Computed values

We ran DD-PBE0 on HSE06 geometries on Be on Si's site in 3C-SiC (F-43m) (3C polytype, charge -1, spin 1/2, about C3v symmetry) and found that its net spin on all the Be atoms is 0.05 electrons, its net spin on all the C atoms is 0.90 electrons and its net spin on all the Si atoms is 0.06 electrons.